Computed values

| Crystal | Space group | Case | Functional | Remark | Result |
|---|---|---|---|---|---|
| heteroepitaxial Si₀.₅Ge₀.₅ on Si(001) constrained to the substrate's in-plane lattice constant | - | Ge atom (bonded to 4 Si at 2.39 to 2.40 Å; 3.9 Å from the defect's centre; 0.7 Å into the Si0.5Ge0.5 from the interface) at a Si vacancy (charge 0; 3.5 Å into the Si0.5Ge0.5 from the interface) in a stack | r2SCAN ΔSCF on HSE06 geometries | atoms' shifts narrowly missed their lab check; one small model of the interface | Ge 2p BE shift vs. the same atom without the defect -0.12 eV |
| GeO₂-on-germanium system with (001) substrate orientation | - | mean line of the regular Ge atoms inside the amorphous GeO2 in a stack | HSE06 ΔSCF | one small model of the interface; includes this model's interface dipole | ΔBE(Ge 2p) vs. the mean in the Ge interior 2.38 eV |
| cubic Y₂O₃ | Ia3̄, #206 | germanium–hydrogen defect pair (Ge_Y–Hᵢ), charge 0, on the Y site with 6 O at 2.28 Å, atom: Ge with 3 O at 1.89 to 2.00 Å, part of the defect | PBEsol ΔSCF on r2SCAN geometries | such values missed their lab check | Ge 2p XPS chemical shift vs. Ge on the Y site (q = +1) -1.29 eV |